Simulation summary

Formula  Symmetry  Theory  Formation energy from the elements [eV atom⁻¹]
BiCa4LaO12Ta2  R3, No. 146  DFT (r2SCAN)  -3.10
Zn2Pt2SnO8  Pm  DFT (r2SCAN)  -1.21